{"compound": "PbSnTe2", "space_group": "R-3m", "system": "(11-20) surface, 11.2 Å film", "method": "HSE06", "ionisation energy [eV]": 4.56}
{"compound": "KCuTe", "space_group": "P-6m2", "system": "(11-20) surface, 19.7 Å film", "method": "PBEsol", "ionisation energy [eV]": 3.59}
{"compound": "silver gallium ditelluride(010) surface", "space_group": "No. 14", "system": "4.1 Å thick film", "method": "SOGGA", "ionisation energy [eV]": 5.40}
{"compound": "Pt3S4Se4V", "space_group": "No. 6", "system": "free-standing 2D crystal, layer count 2", "method": "rVV10", "remark": "doubtful", "ionisation energy [eV]": 5.48}
{"compound": "lead(IV) oxide", "system": "(110)-oriented film, thickness of about 9 Å, with substitution of the outermost O by Se", "method": "vdW-DF2", "ionisation energy [eV]": 6.61}
{"compound": "potassium hexafluoroosmate(V)", "space_group": "No. 148", "system": "(11-20) surface, 7.5 Å thick film", "method": "r2SCAN", "ionisation energy [eV]": 8.02}
{"compound": "TiGeO4", "space_group": "P21/c", "system": "(001) surface, 9.8 Å film", "method": "PBEsol", "ionisation energy [eV]": 6.86}
{"compound": "HgSe2Te", "space_group": "No. 12", "system": "free-standing 2D crystal, layer count 2", "method": "rVV10", "ionisation energy [eV]": 4.99}